| Crystal | Symmetry | Case | Method | Remark | Total energy with respect to the Cm configuration with 67% unlike-atom pairs [meV/atom] |
|---|---|---|---|---|---|
| AlGaNAs | Cm, No. 8 | Cm configuration, 56% heteroatomic pairs | AM05 | doubtful: it includes the strain energy of another functional's geometry | -26.72 |